Computed values

We ran r²SCAN on the (210) surface of Pt2Al [Pnma] and found that its specific surface energy is 1.67 J/m2.